First-principles data

ZrSe3 in P21/m, Zn substituting for Se (site 2 of 3), 1 in 24 | HSE06 hybrid DFT (remark: doubtful: it includes the strain energy of another functional's geometry) | energy of substitution: 0.7 eV
ordered In0.2Ga0.8N in Cm, No. 8, Mn-for-Ga substitution (Mn_Ga) (site 3 of 4), on 1 of 12 sublattice sites | GGA-PBEsol | energy of substitution: 1.8 eV
Nb2GaC MAX phase, N-for-C substitution (N_C), on 1 of 8 sublattice sites | PET-MAD-S 1.6 (machine-learned potential) | energy of substitution: -0.8 eV
BaAu2SiSe4 in I222, No. 23, Sn-for-Si substitution (Sn_Si), on 1 of 4 sublattice sites | GGA-PBEsol | energy of substitution: 0.4 eV
ST12 Ge, substitutional Ag (Ag_Ge) (site 1 of 2), on 1 of 48 sublattice sites | r2SCAN+SOC (remark: doubtful: it includes the strain energy of another functional's geometry) | energy of substitution: 1.9 eV
V2Te in P4/nmm, P substituting for Te, 1 in 8 | r2SCAN+D3(BJ) | energy of substitution: -0.7 eV
Mg3Ga13 in Amm2, Zn substituting for Ga (site 3 of 7), 1 in 26 | SOGGA11 (remark: doubtful: it includes the strain energy of another functional's geometry) | energy of substitution: 0.1 eV
Ni3ZnO7 in R-3, N substituting for O (next to 3 Ni), 1 in 28 | DFT-LDA (remark: doubtful: it includes the strain energy of another functional's geometry) | energy of substitution: 3.1 eV
zirconium cobalt boride (ZrCo3B2) in R-3m, No. 166, Hf-for-Zr substitution (Hf_Zr) (site 1 of 2), on 1 of 6 sublattice sites | r2SCAN meta-GGA | energy of substitution: -0.1 eV
Heusler MnCo2Ge, Be-for-Mn substitution (Be_Mn), on 1 of 8 sublattice sites | GGA-PBEsol | energy of substitution: -0.1 eV
CsRbAg2HfSe4 in P2, Ta substituting for Hf, 1 in 4 | r2SCAN meta-GGA | energy of substitution: 2.7 eV
W3Si5C8 in Cm, Al substituting for Si (site 5 of 5), 1 in 10 | r2SCAN meta-GGA | energy of substitution: 0.0 eV
La3Te4 in I-43d, S substituting for Te, 1 in 16 | HSE06 hybrid DFT (remark: doubtful: it includes the strain energy of another functional's geometry) | energy of substitution: -0.5 eV
Pd2In3 in P-3m1, Mo substituting for In (11-fold site), 1 in 18 | MACE-MPA-0 (machine-learned potential) | energy of substitution: 2.7 eV
ordered Ge0.25Si0.75 in P-4m2, No. 115, P-for-Ge substitution (P_Ge) (site 1 of 2), on 1 of 12 sublattice sites | r2SCAN meta-GGA (remark: doubtful) | energy of substitution: 0.3 eV
NaBe4As3 in P4/mmm, Li substituting for Na, 1 in 8 | r2SCAN+D3(BJ)-ATM | energy of substitution: 0.5 eV